DFT results

Q: What does PET-MAD-S 1.6 (machine-learned potential) give for a neutral Ga vacancy (site 1 of 3) in Ga6PAs5 in P-4m2 (24-atom cell, from the pure elements)?
A: The defect formation enthalpy ΔHf is 3.7 eV.

Q: What does DFT-PBEsol give for neutral Fe_Ga (site 2 of 2) in cubic ordered FeGa0.5Al0.5 in #221 (32-atom simulation cell, with respect to the elemental phases)?
A: The defect formation enthalpy ΔHf is 0.2 eV.

Q: What does PET-OMAD-S (machine-learned potential) give for neutral Vac_Mg in orthorhombic MgAg2TeSe4 in #74 (32-atom simulation cell, with respect to the elemental phases)?
A: The defect formation enthalpy ΔHf is 3.0 eV.

Task: estimate the DFT-r2SCAN result for neutral Vac_I (4-fold site) in orthorhombic Ba4BiI5 in #71 (30-atom simulation cell, with respect to the elemental phases).
Answer: defect formation enthalpy ΔHf 3.9 eV